Computed values

crystal & space group & case & functional & remark & deepest defect level measured from the nearest band edge [eV] & acceptor level above the VBM [eV] \\
\hline
Cu2SiTe3 & Cc & interstitial H & a hydrogen-like model (on r2SCAN+rVV10's band mass) & a hydrogen-like estimate & 0.03 & 0.03 \\